DFT results

ωB97M-V/SMD//B3LYP-D4 gives Si-Br bond cleavage in Si(SiH₃)₃-Br (cluster model of halogen-etched Si) by aqueous OH⁻ (reactants plus 4 explicit H2O, etchant conc. 1 M, direct non-adduct route) (remark: this method missed its lab check; no saddle was found, so a constrained structure stands in for it) an electronic energy of the transition state relative to the separated reactants (Si-O forms, Si-Br breaks and H transfer) of -27.0 kJ/mol. ωB97M-V/SMD//B3LYP-D4 predicts that aqueous HCl-assisted H₂O₂ oxidation of the Si-H bond of SiH₂(GeH₃)-H, a cluster model for SiGe (3 additional explicit water molecules, 1 M preassociated etchant, single-step oxidation) (remark: this method missed its lab check; probably too high, as this functional overestimates saddles with a long O-O bond) has an electronic energy of the transition state relative to the separated reactants (Si-O forms, H-O forms, Si-H breaks, O-O breaks and H transfer) of 107.8 kJ/mol. ωB97M-V/SMD//B3LYP-D4 gives the oxidation in water of the germanium–hydrogen bond of GeH₂(GeH₃)-H, a cluster representing germanium, by H₂SO₅ (3 additional explicit water molecules, 1 M preassociated etchant, single-step oxidation) (remark: this method missed its lab check; probably too high, as this functional overestimates saddles with a long O-O bond) an electronic energy of the transition state relative to the separated reactants (Ge-O forms, H-O forms, Ge-H breaks, O-O breaks and H transfer) of 86.8 kJ/mol. ωB97M-V/SMD//B3LYP-D4 gives Ge-H bond oxidation by H₂O₂ with F⁻ ions in aqueous solution, Ge(SiH₃)₃-H cluster model of SiGe (3 additional explicit water molecules, 1 M preassociated etchant, single-step oxidation) (remark: this method missed its lab check; probably too high, as this functional overestimates saddles with a long O-O bond) an electronic energy of the transition state relative to the separated reactants (Ge-O forms, H-O forms, Ge-H breaks, O-O breaks and H transfer) of 120.2 kJ/mol. ωB97M-V/SMD//B3LYP-D4 predicts that aqueous silicon–hydrogen bond oxidation in the SiH(GeH₃)₂–H cluster model of SiGe with H₂SO₅ as the oxidant (3 additional explicit water molecules, 1 M preassociated etchant, single-step oxidation) (remark: this method missed its lab check; probably too high, as this functional overestimates saddles with a long O-O bond) has an electronic energy of the transition state relative to the separated reactants (Si-O forms, H-O forms, Si-H breaks, O-O breaks and H transfer) of 99.3 kJ/mol.